DFT results

When a neutral Sc-site vacancy (VSc) in MgYSc2Cu4 (R-3m, #166) (32-atom cell, from the pure elements) is calculated with DFT-PBEsol, the E_f is 2.14 eV.
When substitutional Mn on the Mo site (MnMo) in TaMo2 (I4/mmm, #139) (1 in 18) is calculated with r2SCAN+rVV10, the average DOS within approximately ±0.4 eV of the Fermi level is 0.439 states/eV per atom.
When Zr6Se3S (Amm2, #38) is calculated with r2SCAN+rVV10, the computed band gap is 0.00 eV.
We ran DFT-r2SCAN on a neutral Zn interstitial in Zn3STe2 (C222) (24-atom cell, from the pure elements) and found that its E_f is 1.88 eV.
We ran DFT-r2SCAN on substitutional Ge on the Si site (GeSi) (next to 8 Mn and 6 Si) in Mn3Si4 (I4/mmm, #139) (1 in 20) (remark: doubtful: the cells may be in different spin or electronic states, so their differences needn't come from the stated change) and found that its substitution energy E_sub is 0.95 eV.
We ran DFT-HSE06 on the (0001) surface of RhPt3Pd3 (R-3) (9.0 Å film) (remark: doubtful: it includes the strain energy of another functional's geometry) and found that its surface formation energy is 1.60 J m-2.
When Be2SnSiP4(100) surface (I-4, #82) (5.2 Å film) is calculated with DFT-PBEsol, the IP is 4.86 eV.
When Pb2SnS3(010) surface (Imm2, #44) (8.8 Å film) is calculated with sX-LDA, the electron affinity χ is 3.52 eV.
When the (110) surface of Rh7In3 (C2/m) (7.7 Å film) is calculated with DFT-PBEsol, the surface formation energy is 2.04 J m-2.
We ran DFT-r2SCAN on ScAgF4(010) surface (P21/c, #14) (5.2 Å film) (remark: doubtful: it includes the strain energy of another functional's geometry) and found that its surface formation energy is 0.32 J m-2.
We ran PET-OMat-S (machine-learned potential) on Zr2Ni4InGa(10-10) surface (P-3m1, #164) (3.6 Å film) and found that its surface formation energy is 2.11 J m-2.
We ran DFT-PBEsol on GaAlP2 (R-3m, #166) and found that its formation enthalpy is -0.29 eV atom⁻¹.